Calculated properties

CHCHC(ads) → CCHC(ads) + H(ads) on C54-TiSi2(131) (Si/Ti termination, a < b < c) by optB88-vdW//rev-vdW-DF2 (remark: the same calculation in rev-vdW-DF2 missed its lab check) => E_TS − E_IS, with the adsorbed reactant as initial state 0.98 eV
MoO_ads → Mo_ads + O_ads on the (110) surface of molybdenum by optB88-vdW//rev-vdW-DF2 (remark: the same calculation in rev-vdW-DF2 missed its lab check) => E_TS − E_IS, with the adsorbed reactant as initial state 0.16 eV
surface reaction CNH2(ads) → NH2(ads) + C(ads) on Ru/Si-terminated, CsCl-structured RuSi(110) by optB88-vdW//rev-vdW-DF2 (remark: the same calculation in rev-vdW-DF2 missed its lab check; the surface itself rearranges) => E_TS − E_IS, with the adsorbed reactant as initial state 1.19 eV
bond-breaking step that turns adsorbed Ti(NH3)Cl3 into adsorbed Ti(NH2)Cl3 plus hydrogen adatom on N/Ti-terminated TiN(100) by optB88-vdW//rev-vdW-DF2 (remark: the same calculation in rev-vdW-DF2 missed its lab check) => E_TS − E_IS, with the adsorbed reactant as initial state 0.52 eV
bond-breaking step that turns adsorbed CH3C(CH2)N into adsorbed CH3C(CH)N plus hydrogen adatom on Co/Si-terminated CoSi(100) by r2SCAN+rVV10//rev-vdW-DF2 (remark: the same calculation in rev-vdW-DF2 missed its lab check; the energy of spin polarization is rev-vdW-DF2's; the slab's lower magnetic state isn't used) => E_TS − E_IS, with the adsorbed reactant as initial state 0.60 eV
the reaction cyclo[C(C(C)(CH3))CCHC(CH3)(O)CHCH]* → cyclo[C(C(C)(CH2))CCHC(CH3)(O)CHCH]* + H* on Ru(10-11) by rev-vdW-DF2 (remark: this method missed its lab check) => E_TS − E_IS, with the adsorbed reactant as initial state 0.56 eV
Mo(PF3)6(ads) → Mo(PF3)5(ads) + PF3(ads) on hexagonal MoSi2(10-11) (Si termination) by rev-vdW-DF2 (remark: this method missed its lab check) => E_TS − E_IS, with the adsorbed reactant as initial state 1.36 eV, E_TS relative to the gas-phase reactant 0.86 eV
SiCl3N(CH3)2* dissociation to SiCl2N(CH3)2* + Cl* on Si-terminated IrSi(011) (cell axes ordered b < a < c) by optB88-vdW//rev-vdW-DF2 (remark: the same calculation in rev-vdW-DF2 missed its lab check) => E_TS − E_IS, with the adsorbed reactant as initial state 0.40 eV, E_TS relative to the gas-phase reactant -0.73 eV
the reaction Rh(acac)(CO)2* → Rh(acac)(CO)* + CO* on Rh(111) precovered with 23.5 B per nm², 1.57 nm² cell, acac: acetylacetonate by RPBE//rev-vdW-DF2 (remark: the surface itself rearranges; the layer has a lower arrangement that the search missed; the search may have missed a lower arrangement of the layer; only an estimate, as no saddle converged) => E_TS − E_IS, with the adsorbed reactant as initial state 0.86 eV
Mo(NH)Br2(ad) → MoNBr2(ad) + H(ad) on β-Mo2N(001) (Mo/N-terminated) by r2SCAN+rVV10//rev-vdW-DF2 (remark: the same calculation in rev-vdW-DF2 missed its lab check; a lower path, on which other bonds change too, may exist) => E_TS − E_IS, with the adsorbed reactant as initial state 1.34 eV
AlH2I(a) → AlHI(a) + H(a) on the Cu(111) facet by optB88-vdW//rev-vdW-DF2 (remark: the same calculation in rev-vdW-DF2 missed its lab check) => E_TS − E_IS, with the adsorbed reactant as initial state 0.12 eV, E_TS relative to the gas-phase reactant -1.77 eV
loss of one H atom from adsorbed AlH2 to the surface, forming AlH* and H*, on Al-terminated CuAl2(001) (θ phase) by r2SCAN+rVV10//rev-vdW-DF2 (remark: the same calculation in rev-vdW-DF2 missed its lab check; the saddle is mainly another motion than the bond's breaking) => E_TS − E_IS, with the adsorbed reactant as initial state 0.52 eV
reaction HBr* → Br* + H* on Si-terminated TiSi(210) (axes b < c < a) by RPBE//rev-vdW-DF2 (remark: the saddle is mainly another motion than the bond's breaking) => E_TS − E_IS, with the adsorbed reactant as initial state 0.04 eV, E_TS relative to the gas-phase reactant -0.06 eV
CH4* dissociation to CH3* + H* on Si-terminated PtSi(011) (cell axes ordered b < a < c) by RPBE//rev-vdW-DF2 => E_TS − E_IS, with the adsorbed reactant as initial state 1.44 eV, E_TS relative to the gas-phase reactant 1.51 eV
reaction NbCp(CO)3* → NbCp(CO)2* + CO* on Si-terminated NbSi2(10-12) by optB88-vdW//rev-vdW-DF2 (remark: the same calculation in rev-vdW-DF2 missed its lab check; the surface itself rearranges; the barrier may be too low, as DFT didn't follow the whole path; the barrier may be far too high, as the path may not begin at the reactant's lowest pose; an earlier saddle may be higher) => E_TS − E_IS, with the adsorbed reactant as initial state 0.50 eV
the reaction SiH* → H* + Si* on W(110) by r2SCAN+rVV10//rev-vdW-DF2 (remark: the same calculation in rev-vdW-DF2 missed its lab check; the saddle is mainly another motion than the bond's breaking) => E_TS − E_IS, with the adsorbed reactant as initial state 0.36 eV
SiHCH3(ads) → SiCH3(ads) + H(ads) on Ni-terminated δ-Ni2Si(100) (axes b < a < c) by RPBE//rev-vdW-DF2 => E_TS − E_IS, with the adsorbed reactant as initial state 0.27 eV
HCOOH* fragmentation step giving HCO* + OH* on an Ir(111) slab by RPBE//rev-vdW-DF2 => E_TS − E_IS, with the adsorbed reactant as initial state 0.68 eV, E_TS relative to the gas-phase reactant 0.62 eV
bond scission of adsorbed Al(CH3)2Cl that gives Al(CH3)Cl* and CH3* on the Al-terminated (110) surface of Al3Ta by rev-vdW-DF2 (remark: this method missed its lab check; the saddle has no imaginary mode on a rigid slab) => E_TS − E_IS, with the adsorbed reactant as initial state 0.43 eV, E_TS relative to the gas-phase reactant -1.08 eV
the reaction SiF2* → SiF* + F* on Si-terminated tetragonal WSi2(112) by optB88-vdW//rev-vdW-DF2 (remark: the same calculation in rev-vdW-DF2 missed its lab check; the surface itself rearranges) => E_TS − E_IS, with the adsorbed reactant as initial state 0.79 eV, E_TS relative to the gas-phase reactant -1.03 eV
SiHCl_ads → SiH_ads + Cl_ads on silicon-terminated CoSi2(111) by r2SCAN+rVV10//rev-vdW-DF2 (remark: the same calculation in rev-vdW-DF2 missed its lab check; the barrier may be too low, as DFT didn't follow the whole path) => E_TS − E_IS, with the adsorbed reactant as initial state 0.83 eV
transfer of one C2H5 group from adsorbed Al(Me-amd)(C2H5)2 to the Al/Rh-terminated RhAl(110) surface to leave adsorbed Al(Me-amd)(C2H5), Me-amd: N,N'-dimethylacetamidinate by optB88-vdW//rev-vdW-DF2 (remark: the same calculation in rev-vdW-DF2 missed its lab check) => E_TS − E_IS, with the adsorbed reactant as initial state 0.16 eV, E_TS relative to the gas-phase reactant -1.67 eV
the reaction CH3CH* → CH3C* + H* on Si-terminated ZrSi2(021) (axes c < a < b) by optB88-vdW//rev-vdW-DF2 (remark: the same calculation in rev-vdW-DF2 missed its lab check) => E_TS − E_IS, with the adsorbed reactant as initial state 0.79 eV
reaction Al(CH3)3* → Al(CH3)2* + CH3* on Al/Ni-terminated NiAl(110) precovered with 5.3 CH3 per nm², A = 0.94 nm² by optB88-vdW//rev-vdW-DF2 (remark: the same calculation in rev-vdW-DF2 missed its lab check on clean surfaces' barriers; the saddle has no imaginary mode on a rigid slab) => E_TS − E_IS, with the adsorbed reactant as initial state 0.18 eV, E_TS relative to the gas-phase reactant -0.83 eV, transition-state destabilisation relative to the clean surface, both energies referenced to the gas (positive = less stable) -0.11 eV